Calculations on an O vacancy with 2 Al in place of Zr and Hf beside it (charge 0; 1.2 Å into the orthorhombic Hf0.5Zr0.5O2 from the interface; nearest its centre are O at 1.9 Å, O at 1.9 Å and Al at 2.0 Å) in a stack of orthorhombic Hf0.5Zr0.5O2(100) film on an amorphous SiO2 substrate with PBEsol on HSE06 geometries (remark: atoms' shifts narrowly missed their lab check; one small model of the interface; the alloy is an ordered stand-in) yield a change in O 1s binding energy on introducing the defect (initial-state model, single atom, lower in value of 2 kinds of site 3.8 Å from the defect centre) of -0.89 eV, a defect-induced ΔE_B(O 1s) (initial state, one atom 3.8 Å from the defect center, higher of 2 distinct values there) of 0.27 eV, a defect-induced initial-state O 1s core-level shift for one atom 3.9 Å from the defect center of 0.08 eV, a defect-induced initial-state O 1s core-level shift for one atom 4.2 Å from the defect center of -0.08 eV, a defect-induced initial-state O 1s core-level shift for one atom 4.3 Å from the defect center of -0.14 eV and a defect-induced initial-state Hf 4f core-level shift for one atom 4.6 Å from the defect center of 0.04 eV.
Calculations on an O vacancy (charge +2; 4.2 Å into the amorphous HfO2 from the interface; nearest its centre are O at 1.8 Å, Hf at 2.3 Å and Hf at 2.4 Å) in a stack of single-layer MoS2 with an amorphous HfO2 overlayer with PBEsol on HSE06+D3(BJ) geometries (remark: atoms' shifts narrowly missed their lab check; one small model of the interface) yield a defect-induced initial-state O 1s core-level shift for one atom 2.8 Å from the defect center of 0.15 eV, a defect-induced initial-state O 1s core-level shift for one atom 2.9 Å from the defect center of 0.39 eV, a mean initial-state O 1s core-electron binding energy shift (ΔCEBE) induced by the defect on 3 atoms lying 3.1 Å from its centre, the lower in value of 2 classes at that radius of 0.28 eV, a defect-induced ΔE_B(O 1s) (initial state, averaged over 2 atoms 3.1 Å from the defect center, higher of 2 distinct values there) of 0.35 eV, a defect-induced initial-state O 1s core-level shift for one atom 3.2 Å from the defect center of 0.39 eV and a defect-induced initial-state Hf 4f core-level shift for one atom 3.3 Å from the defect center of 0.27 eV.
Calculations on an O vacancy (charge +2; 2.8 Å into the amorphous HfSiO4 from the interface; nearest its centre are O at 1.9 Å, Hf at 2.2 Å and O at 2.7 Å) in a stack of HfSiO4 on Si(001) with PBEsol on HSE06 geometries (remark: atoms' shifts narrowly missed their lab check; one small model of the interface) yield a defect-induced initial-state O 1s core-level shift for one atom 3.2 Å from the defect center of 0.79 eV, a defect-induced initial-state O 1s core-level shift for one atom 3.3 Å from the defect center of -0.13 eV, a defect-induced initial-state Si 2p core-level shift for one atom 3.4 Å from the defect center of 1.02 eV, a defect-induced initial-state O 1s core-level shift for one atom 3.4 Å from the defect center of 0.64 eV, a change in O 1s binding energy on introducing the defect (initial-state model, single atom, lower in value of 2 kinds of site 3.5 Å from the defect centre) of 0.37 eV and a defect-induced ΔE_B(O 1s) (initial state, one atom 3.5 Å from the defect center, higher of 2 distinct values there) of 1.12 eV.
Calculations on interstitial O (charge -1; spin moment 1 μB; 4.1 Å into the amorphous SiO2 from the interface; nearest its centre are O at 0.0 Å, Si at 1.6 Å and Si at 1.6 Å) in a stack of 1.5% biaxially compressed SiO2/Si(001) with PBEsol on HSE06 geometries (remark: atoms' shifts narrowly missed their lab check; one small model of the interface; includes a wider rearrangement of the stack; atoms move off their sites; a lower structure may be missing) yield a defect-induced ΔE_B(O 1s) (initial state, one atom 2.7 Å from the defect center, higher of 2 distinct values there) of -0.26 eV, a defect-induced initial-state O 1s core-level shift for one atom 2.8 Å from the defect center of -0.01 eV, a defect-induced initial-state O 1s core-level shift for one atom 3.0 Å from the defect center of -0.80 eV, a defect-induced initial-state Si 2p core-level shift for one atom 3.2 Å from the defect center of -0.47 eV, a defect-induced initial-state Si 2p core-level shift for one atom 3.3 Å from the defect center of -0.06 eV and a defect-induced initial-state Si 2p core-level shift for one atom 3.6 Å from the defect center of -0.04 eV.